TiPt2S3Se3 [Cm], -0.75% biaxial strain in the (001) plane; RS-DDH; calculated band gap 0.90 eV
rhombohedral SbSeBr [R3m]; LDA; volume 28.4 Å³ per atom
MgY2Cu [P4mm], on the lattice of MgY2Ag; r²SCAN (remark: doubtful: two programs disagree under PBEsol); resistivity times mean free path, ρλ (along c) 46.08 10⁻¹⁶ Ω m²
tetragonal SrSiP [P4/nmm]; OFR2; density of states within about 0.2 eV of the Fermi level 0.299 states/eV per atom
ZrTi3Ta4Si4 [I4mm]; r2SCAN-L; calculated band gap 0.00 eV
orthorhombic ordered Sr0.5Ca0.5O [Pnma]; LDA; volume 15.0 Å³ per atom
tetragonal LaCu4Zn2 [I4/mmm]; PET-OMat-S (machine-learned potential); volume 15.8 Å³ per atom
orthorhombic ordered Sc0.25Ga0.25Al0.5N [Pmm2], +1.5% equibiaxial strain in (001); HSE06; calculated band gap 3.83 eV